With revTPSS, we obtain for omega-elemental tantalum in P6/mmm, no. 191 a near-Fermi-level density of states (DOS, window half-width ≈ 0.2 eV) of 1.028 states/eV per atom and an avg. Fermi velocity vF of 4.663 10⁵ m/s.
With HSE, we obtain for V2Pt in Fmmm a lowest optical phonon frequency at Γ (imaginary shown as negative) of 128.8 cm^-1.
With AM05, we obtain for LiYSe₂ in I4₁/amd, no. 141 a ΔEf of -1.77 eV per atom.
With HSE, we obtain for YAu₄Sn in P6/mmm, no. 191 a V/N of 20.7 Å³ per atom.